Formula & Space group & Case & Theory & Remark & Result \\
\hline
PdSO$_4$ & C2/c & Te atom occupying a S lattice site (Te$_\text{S}$), 1 of 8 replaced & GGA-PBEsol & - & length of lattice vector a 7.378 Å; lattice constant b 6.470 Å; lattice parameter c 7.593 Å; average bond length at the dopant site (4 nearest neighbors) 1.863 Å; relative change in volume per atom 2.503 % \\
Na$_2$TlNbO$_4$ & I-42m & Ta atom occupying a Nb lattice site (Ta$_\text{Nb}$), 1 of 4 replaced & r²SCAN & - & length of lattice vector a 5.880 Å; lattice parameter c 7.610 Å; average bond length at the dopant site (4 nearest neighbors) 1.864 Å; relative change in volume per atom 0.122 % \\
ordered Sc$_{0.25}$In$_{0.5}$Al$_{0.25}$N & R3m & - & r²SCAN & - & length of lattice vector a 3.167 Å; lattice parameter c 31.00 Å; theoretical density 6.615 g/cm³; average distance from each atom to its closest neighbor 2.214 Å; shortest interatomic distance 2.130 Å \\
Rh & Fm-3m & Co substituting for Rh, 1 in 27 & r²SCAN & - & length of lattice vector a 3.793 Å; average bond length at the dopant site (12 nearest neighbors) 2.659 Å; relative change in volume per atom -0.519 % \\
AuAg & P-3m1 & - & r²SCAN & - & length of lattice vector a 2.879 Å; lattice parameter c 9.687 Å \\
Ti$_5$Ga$_2$Sn & Fmmm & Ge atom occupying a Sn lattice site (Ge$_\text{Sn}$), 1 of 4 replaced & r²SCAN & - & length of lattice vector a 9.668 Å; lattice constant b 9.689 Å; lattice parameter c 11.55 Å; average bond length at the dopant site (10 nearest neighbors) 2.756 Å; relative change in volume per atom -1.536 % \\
Mn4GaAl & Cmmm & - & r²SCAN & - & length of lattice vector a 3.925 Å; lattice constant b 8.823 Å; lattice parameter c 3.925 Å; theoretical density 7.731 g/cm³; average distance from each atom to its closest neighbor 2.398 Å; shortest interatomic distance 2.342 Å \\
MnRu$_2$As & Fm-3m & - & GGA-PBEsol & - & length of lattice vector a 5.958 Å; theoretical density 10.43 g/cm³; average distance from each atom to its closest neighbor 2.580 Å; shortest interatomic distance 2.580 Å \\
2H-WS$_2$ & P6$_3$/mmc & Gd atom occupying a W lattice site (Gd$_\text{W}$), 1 of 8 replaced & rVV10 & - & length of lattice vector a 3.300 Å; lattice parameter c 12.36 Å; average bond length at the dopant site (6 nearest neighbors) 2.625 Å; relative change in volume per atom 4.393 % \\
Ti$_2$Ta$_5$ & I4/mmm & - & r²SCAN & - & length of lattice vector a 3.310 Å; lattice parameter c 22.76 Å \\
ZrSe$_2$ & P6$_3$mc & S atom occupying a Se lattice site (S$_\text{Se}$) (site 2 of 2), 1 of 16 replaced & r2SCAN+D3(BJ) & - & length of lattice vector a 3.785 Å; lattice parameter c 12.46 Å; average bond length at the dopant site (3 nearest neighbors) 2.566 Å; relative change in volume per atom -0.612 % \\
Mn3Fe6CoPt2 & Pmm2 & - & GGA-PBEsol & doubtful & length of lattice vector a 3.576 Å; lattice constant b 3.581 Å; lattice parameter c 10.88 Å \\